First-principles data

GGA-PBEsol gives V$_2$W$_2$Se$_3$Te$_5$ [P3m1, No. 156] (no spin) a calculated electronic band gap of 0.00 eV.